Calculations on the reaction Mn(iPr-amd)2 → C16H33MnN4* + H* (by C-H scission; Mn(iPr-amd)2 = bis(N,N'-diisopropylacetamidinato)manganese) on bare copper(111) (cell footprint 1.48 nm², gas pressure set to 10 Pa) with transition-state theory on r²SCAN+rVV10 (remark: this method missed its lab check on sticking probabilities; crowded by its periodic images; the adsorbed molecule has a nearly broken bond; with estimated vibrations) yield an Ea(from adsorbed state, 250 °C) in the Arrhenius rate law of 1.01 eV, a log10 of the prefactor of the reaction from the adsorbed state in s⁻¹ at 250 °C of 15.1 and a log10[k(250 °C)/s⁻¹] for the adsorbed precursor state reacting of 5.4.